Computed values

Compound  Symmetry  Functional  Result
NiCuAs₂  P3̄m1, no. 164  r2SCAN meta-GGA  unscreened plasma energy of the conduction electrons 6.03 eV; lowest unscreened intraband plasma energy over electric-field directions 5.01 eV; lowest plasmon energy 18.87 eV; plasmonic quality factor −ε1/ε2 at 633 nm 0.78; solar absorptivity of the opaque material 31 %; visible light transmittance of a 10 nm film 22 %
RhPt₆Zn  P4/mmm, no. 123  r2SCAN meta-GGA  saturation magnetization 0.26 T; spin polarization at the Fermi level -10 %
Y₄IrCl₅  C2/m, no. 12  r²SCAN+rVV10  net magnetic moment μ 0.08 μB/atom
Na3CrV2Se6  C2/m  HSE06 hybrid DFT  computed minimum direct band gap 1.12 eV
La₂YInC  P4/mmm, no. 123  r2SCAN meta-GGA  5p-projected electron count per In site in the occupied bands 2.5; band center ε_5p − EF of occupied In states -0.94 eV; 2p-projected electron count per C site in the occupied bands 3.2; band center ε_2p − EF of occupied C states -1.73 eV
Sr₂Cu₄GaGe₃  P4̄m2, no. 115  r2SCAN meta-GGA  electric field gradient Vzz at Sr 2.20 ×10²¹ V/m²; Sr quadrupolar asymmetry parameter ηQ 0.52; Sr quadrupolar coupling constant CQ (absolute value) 16.2 MHz; highest Sr NQR frequency 2.65 MHz; electric field gradient Vzz at Ga -6.25 ×10²¹ V/m²; Ga quadrupolar asymmetry parameter ηQ 0.00
Ti₃GeO₇  P2₁/m, no. 11  r²SCAN+U  effective mass of holes in the b direction 1.2 m0; hole effective mass along [100] 2.7 m0
CuMgFeF6  P42nm  HSE06 hybrid DFT  computed bandgap 1.28 eV
AgZn₂  C2/m, no. 12  r2SCAN meta-GGA  ρλ product along the least favorable axis 10.8 ×10⁻¹⁶ Ω m²
Y₂Cu₃AlGe₄  P4̄m2, no. 115  r2SCAN meta-GGA  Im ε_inter at ħω = 0.5 eV 83; Im ε_inter at ħω = 0.75 eV 32; Im ε_inter at ħω = 1 eV 27; Im ε_inter at ħω = 1.25 eV 24; Im ε_inter at ħω = 1.5 eV 27; Im ε_inter at ħω = 2 eV 23
YMnSi  P4/nmm, no. 129  r2SCAN meta-GGA  4d-projected local density of states at the Fermi level per eV per yttrium atom 0.45; 3d-projected local density of states at the Fermi level per eV per manganese atom 0.48; 3p-projected local density of states at the Fermi level per eV per silicon atom 0.095
BaSrLa2  P4mm  r2SCAN meta-GGA  real dielectric function ε1(633 nm) -9.9; absorptive part ε2 of the complex permittivity for 633 nm light 14
Tutton salt Cs₂Mn(SeO₄)₂·6H₂O  -  r²SCAN+U shifted to the HSE06 gap  refractive index n at 29° from [100] (λ = 589 nm) 1.56; RI at 589 nm (along b) 1.57; refractive index n for 589 nm light polarised at 13° to the c axis 1.58
Zr2(PO4)2(SO4)  Pc  r2SCAN meta-GGA  electron band mass 13.00 m0
Ag4Au3Sn  Immm  r2SCAN meta-GGA  density of electronic states at εF 0.30 per eV per atom
YZr₉O₂₀  P1, no. 1  r2SCAN meta-GGA  bulk modulus divided by modulus of rigidity 2.70; longitudinal sound velocity vL 6.49 km s⁻¹; transverse speed of sound 3.23 km s⁻¹; Debye velocity 3.63 km s⁻¹; ΘD 478 K; minimal lattice thermal conductivity (k_min) 1.4 W m⁻¹ K⁻¹